Compound	System	Functional	Remark	Energy relative to 0.5 rutile TiO2 + 0.5 rutile SnO2 [meV per formula unit]
a (001) superlattice of rutile TiO2 and SnO2	2 and 2 cation planes in turn, stress-free	DFT (LDA)	not checked against measurements	122.4